Calculated properties

Within PBEsol, tetragonal Pb2BiTaO6 [P4/mmm, no. 123] (at 8 GPa) is found to have a cell volume per atom of 14.2 A^3/atom.
Within r2SCAN, KNa4Br5 [Immm] is found to have a cell volume per atom of 28.4 A^3/atom.
Within optB88-vdW, tetragonal ScPt3Ge [P4mm, no. 99] is found to have a cell volume per atom of 18.7 A^3/atom.
monoclinic BaSn2O3 [C2/c, no. 15] was studied in MACE-MPA-0 (machine-learned potential), where its cell volume per atom equals 22.1 A^3/atom.